First-principles data

Ti₅WRu₄ (101) surface [P4/mmm, no. 123], 9.0 Å film / PBEsol / electron work function: 3.79 eV
TaSnPtS6 [Cm], sheet, 1 layer / HSEsol (remark: doubtful) / electron work function: 5.35 eV
Y₅PtAu₄ (101) surface [P4/mmm, no. 123], 13.9 Å film / r2SCAN / electron work function: 3.42 eV
Hf₂FeIn (110) surface [P4/mmm, no. 123], 8.6 Å film / HISS / electron work function: 4.47 eV
LaSc₂Ga₄ (100) surface [Immm, no. 71], 8.1 Å film / PBEsol / electron work function: 3.75 eV
Ag₂Zn₃Ga₂ (100) surface [C2/m, no. 12], 17.3 Å film / TM / electron work function: 4.31 eV
Pd3In [Pmmn], (100) surface, 6.9 Å film / HSE06 / electron work function: 4.63 eV
Fe₂PdNi (100) surface [I4/mmm, no. 139], 5.4 Å film / HSEsol (remark: doubtful: the cells may be in different spin or electronic states, so their differences needn't come from the stated change) / electron work function: 4.38 eV
Rh₃Ga, (111)-oriented slab, about 13 Å thick / rev-vdW-DF2 / electron work function: 5.19 eV
HfN, (112̄0)-oriented slab, about 8 Å thick, with Mo for the outermost Hf / BEEF-vdW / electron work function: 4.47 eV
TiTaMnIr, (110)-oriented slab, about 9 Å thick / r2SCAN (remark: doubtful) / electron work function: 4.48 eV
AuIn₂SnBi (112̄0) surface [P3m1, no. 156], 9.0 Å film / HSE06 / electron work function: 4.07 eV
Hf₂VC₃ (110) surface [I4/mmm, no. 139], 6.7 Å film / HSE06 / electron work function: 3.58 eV
Fe4CoPdNi2 [I4mm], (100) surface, 3.6 Å film / PBEsol / electron work function: 4.71 eV
VPd₃Cu₂, (101)-oriented slab, about 13 Å thick ({301} on the underlying tetragonal axes), with Ag for the outermost Cu / PBEsol / electron work function: 4.55 eV
Ge₂Te₃, nanosheet / HSE06 (remark: doubtful) / electron work function: 5.26 eV